DFT results

According to DFT-r2SCAN, Na2TlCl3 [Immm] has a lowest optical phonon at the zone centre (negative if imaginary) of 12.57 cm⁻¹, a mean electronic relative permittivity of 3.049 and a long-wavelength refractive index (mean over directions) of 1.746.

At the PET-OMat-S (machine-learned potential) level, In3Al2P2Sb3 [R3m] (-1.5% uniaxial strain along [1-100]) shows a lowest optical phonon at the zone centre (negative if imaginary) of 24.20 cm⁻¹.

According to DFT-r2SCAN, monoclinic As1 Ga1 Na1 [C2/m, no. 12] (at a pressure of 3 GPa) has a lowest optical phonon at the zone centre (negative if imaginary) of 85.05 cm⁻¹.

At the PET-OMat-S (machine-learned potential) level, monoclinic titanium orthosilicate [P2/c, no. 13] shows a lowest optical phonon at the zone centre (negative if imaginary) of 162.3 cm⁻¹, a mean lattice thermal conductivity at 300 K of 7.463 W/(m K) and a mean lattice thermal conductivity at 300 K with a single isotope of each element of 7.495 W/(m K).